First-principles data

BaCoSO (space group Cmcm), spins alternating (100) planes by DFT-PBEsol -> cell volume per atom 18.3 Å^3/atom